Simulation summary

With ωB97M-V/C-PCM//B3LYP-D4, we obtain for wet-etch cleavage of the Si-C bond of SiF<sub>3</sub>-CH<sub>2</sub>OH by F⁻ in water (cluster stand-in for an as-deposited or plasma-exposed low-k film) (3 further explicit waters, etchant at 1 mol/L, associative path) (remark: this method missed its lab check; no saddle was found, so a constrained structure stands in for it) a Gibbs energy of activation Δ‡G for TS1 measured from the isolated reactants (formation of the Si-F bond, 25 °C) of 27.4 kJ mol⁻¹.

Calculations on the Cr<sub>Ga</sub> defect in cubic GaAs (charge -1, spin 2, about Cs symmetry, nucleus: Ga with 4 As at 2.43 to 2.47 Å, 3.99 Å from the atom with the most spin, mean of 2 alike) with HSE06 hybrid DFT (remark: the isotropic part lacks core polarization) yield a ⁶⁹Ga isotropic hyperfine coupling of 27.8 MHz and a dipolar hyperfine coupling T(⁶⁹Ga) (A∥ = A<sub>iso</sub> + 2T) of 0.64 MHz.